Computed values

RPBE on r²SCAN geometries predicts that the Mo_Ti defect in Ti2AlC (space group P6_3/mmc, hexagonal) (remark: not checked against measurements) has an E_sol(Mo), μ_Mo = E_bulk(Mo), μ_Ti = E_bulk(Ti) of 0.59 eV.
DD-PBE0 on r²SCAN geometries gives an interstitial In in p-OSG (SiCOH), CH3/Si = 2/3 (charge +1, Fermi level at mid-gap, mean over cells' lowest sites) (remark: not checked against measurements; the glass is a bond-switching model) a solution energy relative to an isolated In atom of -2.01 eV.
RPBE on r²SCAN geometries gives a Cu-on-B substitution in ZrB2 (space group #191) (chemical-potential range limited by precipitation of the pure elements or by vacancies forming spontaneously, without other compounds as competing phases) (remark: not checked against measurements; may not be converged with the cell's size) a dissolution energy of Cu from bulk Cu (Zr-rich) of 1.01 eV and a dissolution energy of Cu from bulk Cu (B-rich) of 2.51 eV.
RPBE on r²SCAN geometries predicts that the Co_Ti defect in Ti5Si3 (space group P6_3/mcm, hexagonal) (the lowest of the inequivalent sites) (remark: not checked against measurements) has an E_sol(Co), μ_Co = E_bulk(Co), μ_Ti = E_bulk(Ti) of 0.81 eV.
r²SCAN predicts that the Ru_i defect in Ta2C (space group P-3m1, trigonal) (remark: not checked against measurements; a lower, disordered structure isn't counted) has an impurity formation energy of Ru with μ_Ru = E_bulk(Ru) of 6.64 eV.
RPBE on rescaled r²SCAN geometries gives P trapped at a vacancy of Si in NiSi (space group Pnma) (P next to 6 Ni and 2 Si, including the vacancy's formation, P taken from PH3 with release of H2, removed Si referred to the pure element) (remark: not checked against measurements) a solution energy E_sol excluding zero-point energy of 0.39 eV and a heat of solution with the ZPE correction calculated in r2SCAN of 0.22 eV.
r²SCAN+rVV10 predicts that one H2O molecule in Sc2O3 in non-crystalline form (at one cell's lowest site, centred 2.03 Å from the nearest atom of the undisturbed glass, closest contact H to O 1.34 Å) (remark: not checked against measurements; a learned potential made the glass; bonds of the glass change; for the intact gas, which may also react with the glass) has a solution energy E_sol (gas-phase reference, negative = bound) of -0.10 eV and a ZPE correction to the solution energy of 0.06 eV.
r²SCAN predicts that interstitial C in Nb (space group Im-3m) (most stable site, C next to 6 Nb, C taken from diamond) (remark: this method missed its lab check on heats of solution) has a solution energy E_sol excluding zero-point energy of -1.09 eV.